First-principles data

Within r²SCAN, a Zn atom (bonded to 4 O; 3.17 Å from the defect) at interstitial H (charge -1; as a hydroxyl; nearest metals Zn at 2.3 Å, In at 2.6 Å, Ga at 2.8 Å, In at 2.9 Å and Zn at 3.0 Å) in amorphous In-Ga-Zn-O (In:Ga:Zn = 5:1:3) (remark: not checked against measurements; a learned potential made the glass; it may ionize in a larger cell; metals trap two of the electrons, and in HSE06 such forms are almost never as stable as charge +1; without the cell's charged background, about 0.2 eV higher per unit of positive charge; with the core hole its sign may differ) is found to have an initial-state contribution to the Zn 1s binding energy shift from the average over Zn atoms in the defect-free film of -0.45 eV and a Zn 1s binding energy shift without final-state effects, relative to the same atom in the absence of the defect of -0.19 eV.
Within r²SCAN, a Zn atom (bonded to 4 O; 3.82 Å from the defect) at an O vacancy (charge 0; the missing O was bonded to 1 In, 1 Ga and 1 Zn; nearest metals Zn at 1.5 Å, Ga at 1.7 Å, In at 2.5 Å, In at 3.1 Å and Ga at 3.4 Å) in amorphous In-Ga-Zn-O (In:Ga:Zn = 3:2:1) (remark: not checked against measurements; a learned potential made the glass; with the core hole its sign may differ) is found to have an initial-state contribution to the Zn 1s binding energy shift from the average over Zn atoms in the defect-free film of 0.11 eV and a Zn 1s binding energy shift without final-state effects, relative to the same atom in the absence of the defect of -0.02 eV.
A Zn atom (bonded to 3 O; 1.44 Å from the defect) at an O vacancy with one H 4.2 Å away (charge -1; as H on metal; the missing O was bonded to 1 Ga and 3 Zn; the metals nearest to the vacant site are Zn at 1.4 Å, Zn at 1.4 Å, Zn at 1.6 Å, Zn at 3.4 Å and Zn at 3.4 Å) in amorphous In-Ga-Zn oxide (In:Ga:Zn = 1:3:6) was studied in r²SCAN (remark: not checked against measurements; a learned potential made the glass; metals trap two of the electrons, and in HSE06 such forms are almost never as stable as charge +1; without the cell's charged background, about 0.2 eV higher per unit of positive charge; with the core hole its sign may differ), where its initial-state contribution to the Zn 1s binding energy shift from the average over Zn atoms in the defect-free film equals 0.42 eV and its Zn 1s binding energy shift without final-state effects, relative to the same atom in the absence of the defect equals 0.14 eV.
Within r²SCAN, a Zn atom (bonded to 3 O and 1 H; to 4 O without the defect; 1.67 Å from the defect) at interstitial H (charge -1; as H on metal; nearest metals Zn at 1.6 Å, Zn at 1.7 Å, In at 2.9 Å, In at 3.3 Å and Zn at 3.6 Å) in amorphous indium zinc oxide with an atomic In:Zn ratio of 2:1 (remark: not checked against measurements; a learned potential made the glass; usually not the lowest form at this charge; includes a lasting rearrangement of the glass; without the cell's charged background, about 0.2 eV higher per unit of positive charge; with the core hole its sign may differ) is found to have an initial-state contribution to the Zn 1s binding energy shift from the average over Zn atoms in the defect-free film of 0.80 eV and a Zn 1s binding energy shift without final-state effects, relative to the same atom in the absence of the defect of 0.75 eV.
A Zn atom (bonded to 3 O; to 4 O without the defect; 2.27 Å from the defect) at an O vacancy (charge 0; the missing O was bonded to 2 In, 1 Ga and 1 Zn; nearest metals Ga at 1.6 Å, In at 1.9 Å, Zn at 2.3 Å, In at 2.7 Å and Ga at 3.0 Å) in amorphous In-Ga-Zn oxide (In:Ga:Zn = 1:1:2) was studied in r²SCAN (remark: not checked against measurements; a learned potential made the glass; includes a lasting rearrangement of the glass; with the core hole its sign may differ), where its initial-state contribution to the Zn 1s binding energy shift from the average over Zn atoms in the defect-free film equals 1.18 eV and its Zn 1s binding energy shift without final-state effects, relative to the same atom in the absence of the defect equals 0.79 eV.
A Zn atom (bonded to 4 O; 2.59 Å from the defect) at interstitial H (charge -1; as a hydroxyl; nearest metals Ga at 2.4 Å, Zn at 2.5 Å, Zn at 2.6 Å, Zn at 2.6 Å and Ga at 2.7 Å) in amorphous Ga-Zn oxide (Ga:Zn = 2:1) was studied in r²SCAN (remark: not checked against measurements; a learned potential made the glass; metals trap two of the electrons; includes a lasting rearrangement of the glass; without the cell's charged background, about 0.2 eV higher per unit of positive charge; with the core hole its sign may differ), where its initial-state contribution to the Zn 1s binding energy shift from the average over Zn atoms in the defect-free film equals -0.27 eV and its Zn 1s binding energy shift without final-state effects, relative to the same atom in the absence of the defect equals -0.05 eV.
Within r²SCAN, a Zn atom (bonded to 4 O; 2.27 Å from the defect) at interstitial H (charge +1; as a hydroxyl; nearest metals Zn at 2.3 Å, Ga at 2.3 Å, Zn at 2.8 Å, Ga at 2.9 Å and Ga at 3.0 Å) in amorphous In-Ga-Zn-O (In:Ga:Zn = 1:3:2) (remark: not checked against measurements; a learned potential made the glass; includes a lasting rearrangement of the glass; without the cell's charged background, about 0.2 eV higher per unit of positive charge; with the core hole its sign may differ) is found to have an initial-state contribution to the Zn 1s binding energy shift from the average over Zn atoms in the defect-free film of 0.05 eV and a Zn 1s binding energy shift without final-state effects, relative to the same atom in the absence of the defect of -0.14 eV.
A Zn atom (bonded to 5 O; to 4 O without the defect; 2.48 Å from the defect) at interstitial H (charge +1; as a hydroxyl; nearest metals Zn at 2.5 Å, In at 2.8 Å, In at 2.9 Å, In at 3.0 Å and In at 3.0 Å) in amorphous In-Ga-Zn-O (In:Ga:Zn = 10:1:1) was studied in r²SCAN (remark: not checked against measurements; a learned potential made the glass; the structure isn't a minimum in HSE06; includes a lasting rearrangement of the glass; without the cell's charged background, about 0.2 eV higher per unit of positive charge; with the core hole its sign may differ), where its initial-state contribution to the Zn 1s binding energy shift from the average over Zn atoms in the defect-free film equals -0.27 eV and its Zn 1s binding energy shift without final-state effects, relative to the same atom in the absence of the defect equals -0.30 eV.
A Zn atom (bonded to 4 O; 3.94 Å from the defect) at an O vacancy holding one H (charge -1; as H on metal; the missing O was bonded to 4 Zn; nearest metals Zn at 1.8 Å, Zn at 1.8 Å, Zn at 2.0 Å, Zn at 2.2 Å and Ga at 3.1 Å) in amorphous gallium zinc oxide with an atomic Ga:Zn ratio of 1:2 was studied in r²SCAN (remark: not checked against measurements; a learned potential made the glass; it may ionize in a larger cell; metals trap two of the electrons, and in HSE06 such forms are almost never as stable as charge +1; without the cell's charged background, about 0.2 eV higher per unit of positive charge; with the core hole its sign may differ), where its initial-state contribution to the Zn 1s binding energy shift from the average over Zn atoms in the defect-free film equals -0.48 eV and its Zn 1s binding energy shift without final-state effects, relative to the same atom in the absence of the defect equals -0.01 eV.
Within r²SCAN, a Zn atom (bonded to 4 O; 2.46 Å from the defect) at an O vacancy holding one H (charge -1; as H on metal; the missing O was bonded to 1 Ga and 2 Zn; nearest metals Zn at 1.4 Å, Ga at 1.8 Å, Zn at 2.0 Å, Zn at 3.4 Å and In at 3.6 Å) in amorphous In-Ga-Zn-O (In:Ga:Zn = 1:1:4) (remark: not checked against measurements; a learned potential made the glass; it may ionize in a larger cell; metals trap two of the electrons, and in HSE06 such forms are almost never as stable as charge +1; without the cell's charged background, about 0.2 eV higher per unit of positive charge; with the core hole its sign may differ) is found to have an initial-state contribution to the Zn 1s binding energy shift from the average over Zn atoms in the defect-free film of -0.46 eV and a Zn 1s binding energy shift without final-state effects, relative to the same atom in the absence of the defect of -0.06 eV.
Within r²SCAN, a Zn atom (bonded to 4 O; 3.59 Å from the defect) at an O vacancy with one H 2.3 Å away (charge +1; as H on metal; the missing O was bonded to 1 In, 1 Ga and 1 Zn; the metals nearest to the vacant site are In at 2.1 Å, Zn at 2.4 Å, Ga at 3.3 Å, In at 3.5 Å and Zn at 3.7 Å) in amorphous InGaZnO4 of low density (5.24 g/cm³) (remark: not checked against measurements; a learned potential made the glass; includes a lasting rearrangement of the glass; without the cell's charged background, about 0.2 eV higher per unit of positive charge; with the core hole its sign may differ) is found to have an initial-state contribution to the Zn 1s binding energy shift from the average over Zn atoms in the defect-free film of 0.01 eV and a Zn 1s binding energy shift without final-state effects, relative to the same atom in the absence of the defect of -0.04 eV.
A Zn atom (bonded to 4 O; 3.57 Å from the defect) at interstitial H (charge -1; as a hydroxyl; nearest metals Zn at 2.2 Å, Zn at 2.5 Å, Ga at 2.7 Å, Ga at 2.8 Å and Ga at 3.0 Å) in amorphous Ga-Zn oxide (Ga:Zn = 1:1) was studied in r²SCAN (remark: not checked against measurements; a learned potential made the glass; metals trap two of the electrons; without the cell's charged background, about 0.2 eV higher per unit of positive charge; with the core hole its sign may differ), where its initial-state contribution to the Zn 1s binding energy shift from the average over Zn atoms in the defect-free film equals 0.47 eV and its Zn 1s binding energy shift without final-state effects, relative to the same atom in the absence of the defect equals -0.02 eV.